{"compound": "Sr₂Bi₂S₅", "space_group": "Pnma, no. 62", "system": "neutral vacant S site (Vac_S)", "method": "DFT-r2SCAN", "vacancy-induced change in total magnetic moment [μ_B]": 0.00}
{"compound": "Cd4TeSe3", "space_group": "Pmm2", "system": "neutral Se vacancy", "method": "r²SCAN+rVV10", "vacancy-induced change in total magnetic moment [μ_B]": 0.00}